Simulation summary

Formula  Symmetry  Case  Theory  Remark  Result
amorphous Al2O3 on amorphous In3GaZn2O8  -  O atom (bonded to 1 H at 1.00 Å, 2 In at 2.18 to 2.30 Å and 1 Al at 2.23 Å; bonded to the added H and Al; 6.7 Å into the amorphous In3GaZn2O8 from the interface) at Al on In's site with added H (charge +1; 6.9 Å into the amorphous In3GaZn2O8 from the interface) in a stack  PBEsol ΔSCF on HSE06 geometries  atoms' shifts narrowly missed their lab check; one small model of the interface  core-level O 1s binding-energy shift (relative to the same atom without the defect) 1.67 eV; initial-state part of the O 1s shift (relative to the same atom without the defect) 1.06 eV; final-state (screening) part of the O 1s shift (relative to the same atom without the defect) 0.61 eV
orthorhombic-phase (100) Hf0.5Zr0.5O2 on top of a-SiO2  -  Zr atom (bonded to 6 O at 2.04 to 2.28 Å; 3.8 Å from the defect's centre; 1.4 Å into the orthorhombic Hf0.5Zr0.5O2 from the interface) at an O vacancy with added H (charge +3; 1.4 Å into the amorphous SiO2 from the interface) in a stack  r²SCAN ΔSCF on HSE06 geometries  atoms' shifts narrowly missed their lab check; one small model of the interface; the alloy is an ordered stand-in; includes a wider rearrangement of the stack; atoms move off their sites; the passivant doesn't stay bonded at the defect  core-level Zr 3d binding-energy shift (relative to the same atom without the defect) 1.23 eV
a-SiO2/a-InGaZnO4 interface with a nearby oxygen vacancy  -  distance from interface 2 into the amorphous SiO2: 5.6 Å  r2SCAN meta-GGA  one site in one model; shallow levels aren't counted  stable charge with the Fermi level at the VBM of amorphous InGaZnO4 2 e; stable charge with the Fermi level at the CBM of amorphous InGaZnO4 0.00 e
GaAs  F-43m  Ga vacancy at the Ga core of the Frank partial of vacancy type, Burgers vector 1/3⟨111⟩, line along ⟨110⟩, fault plane (111), lowest core structure found, one defect per 16.0 Å of line  dielectric-dependent r²SCAN hybrid on r²SCAN geometries  the same calculation in r2SCAN missed its lab check in Si; includes the potential of a charged line, which depends on the cell; may include the metastable core's own relaxation  binding energy to the dislocation (positive if they attract, Fermi level at mid-gap, charge -1 at the core and -2 in the bulk) 2.85 eV